Simulation summary

PBE+D3(BJ) predicts that Bi1 C2 Nb1 in No. 160 has an a of 3.456 Å, a unit-cell parameter c of 21.16 Å, a volumetric mass density of 7.416 g/cm3, an average nearest-neighbor distance ⟨dNN⟩ of 2.117 Å and a mean spacing of neighbouring layers of 7.054 Å. DFT (PBEsol) predicts that Ge2 La1 Ni2 in No. 139 has an a of 4.154 Å, a unit-cell parameter c of 9.785 Å, a volumetric mass density of 7.900 g/cm3, an average nearest-neighbor distance ⟨dNN⟩ of 2.533 Å and a minimum nearest-neighbour distance of 2.364 Å. In experiments on Ge2 La1 Ni2 (I4/mmm), a = 4.187, c = 9.918 Å (CeAl2Ga2 type). DFT (PBEsol) predicts that ordered Al0.5In0.5N in No. 160 has an a of 3.298 Å and a unit-cell parameter c of 16.37 Å. DFT (PBE) predicts that C7 Si6 Sn1 in No. 160 has an a of 3.165 Å and a unit-cell parameter c of 54.62 Å. PBE+D3(BJ) gives Sb substituting for Se in Bi2Te2Se in R-3m (under -1% of biaxial strain in the (0001) plane (on the ordered crystal's own axes), 25% Sb) an a of 4.255 Å, an avg. dopant–NN distance (6 neighbors) of 3.121 Å and a ΔV_atom/V_atom of -0.185 %. DFT (PBEsol) predicts that Ga1 In1 N5 Sc3 in No. 8 has an a of 10.48 Å, a unit-cell parameter b of 3.160 Å and a unit-cell parameter c of 7.689 Å. DFT (PBEsol) gives Sn on the Al site (site 1 of 3) in Al6 Nb1 W1 in No. 65 (1/24 substitution) an a of 5.411 Å, a unit-cell parameter b of 8.456 Å, a unit-cell parameter c of 5.424 Å, an avg. dopant–NN distance (12 neighbors) of 2.867 Å and a ΔV_atom/V_atom of 1.626 %. DFT (PBE) gives matlockite-type BaFCl in No. 129 an a of 4.427 Å, a unit-cell parameter c of 7.320 Å, a volumetric mass density of 4.441 g/cm3, an average nearest-neighbor distance ⟨dNN⟩ of 2.860 Å and an average bond length from Ba to its 4 closest atoms of 2.672 Å. As measured, it has a = 4.39, c = 7.23 Å (E0_1 type) and a density of 4.51 g/cm³ (tetragonal, 291 K). DFT (PBEsol) gives a (110) slab of Co1 Hf1 (slab thickness of about 9 Å) an a of 3.111 Å, a unit-cell parameter b of 4.399 Å, an average nearest-neighbor distance ⟨dNN⟩ of 2.562 Å and a distance between the outermost atomic planes of 6.625 Å. DFT-LDA gives Si on the Ga site (site 2 of 2) in Ga2 In1 N3 in No. 156 (1/8 substitution) an a of 3.242 Å, a unit-cell parameter c of 8.093 Å, an avg. dopant–NN distance (4 neighbors) of 1.799 Å and a ΔV_atom/V_atom of -0.905 %. DFT (PBEsol) predicts that a (001) slab of Co3Se4 (tricobalt tetraselenide) (slab thickness of about 11 Å) has an a of 3.518 Å, a unit-cell parameter b of 11.53 Å, an average nearest-neighbor distance ⟨dNN⟩ of 2.270 Å and a distance between the outermost atomic planes of 9.827 Å. DFT (PBEsol) gives As on the Ge site (site 6 of 7) in ordered Si0.125Ge0.875 in No. 156 (1/63 substitution) an a of 3.991 Å, a unit-cell parameter c of 13.03 Å, an avg. dopant–NN distance (4 neighbors) of 2.482 Å and a ΔV_atom/V_atom of 0.365 %.